First-principles data

At the DFT (r2SCAN) level, NbW2Cu2Al4 [C2/m] shows an average distance from W to its 14 nearest neighbors of 2.815 angstrom and an average distance from Nb to its 14 nearest neighbors of 2.843 angstrom.
At the DFT (r2SCAN) level, orthorhombic Ru3WNi2Cu2Al8 [Fmmm, orthorhombic] shows an average distance from W to its 14 nearest neighbors of 2.756 angstrom.
At the DFT (r2SCAN) level, Nb2WCu2Al4 [Cm] shows an average distance from W to its 14 nearest neighbors of 2.801 angstrom and an average distance from Nb to its 14 nearest neighbors of 2.893 angstrom.